Computed values

an O vacancy near the interface of monoclinic ZrO2(001) on amorphous SiO2 (5.9 Å into the monoclinic ZrO2 from interface 1, at a site bonded to 3 Zr) was studied in HSE (remark: one site in one model), where its net spin moment of the cell at charge +2 equals 0.00 μ_B and its shortest Zr···Zr separation across the vacancy, charge state +2 equals 3.63 Å.
V on Sn's site in rutile SnO2 (space group P42/mnm) (charge +1, no free-carrier scattering, 1e20 defects/cm³, averaged over directions) was studied in r2SCAN + T-matrix and Boltzmann transport (remark: this method missed its lab check on dopants that give free carriers; the defect's scattering is probably a little low; the change in the bonds probably reaches beyond the atoms calculated), where its phonon thermal conductivity at 200 K equals 54.9 W/(m K), its phonon thermal conductivity at 400 K equals 27.3 W/(m K) and its phonon thermal conductivity at 600 K equals 18.2 W/(m K).
the gas-phase reaction GeEt4 + HF → GeEt3F + C2H6 was studied in r2SCAN-D4//PBE0-D3(BJ) (remark: not checked against measurements; the barrier from the reactants' complex may be much higher), where its enthalpy of activation at 298 K (one step, relative to separated reactants) equals 121.0 kJ/mol.
Cl trapped at a vacancy of Pt in PtAl2 (space group Fm-3m) (Cl next to 8 Al, including the vacancy's formation, Cl taken from Cl2 gas, removed Pt referred to the pure element) was studied in r2SCAN+rVV10 on rescaled r2SCAN geometries (remark: not checked against measurements), where its solution energy without ZPE correction equals 1.95 eV and its E_sol incl. r2SCAN ZPE equals 1.95 eV.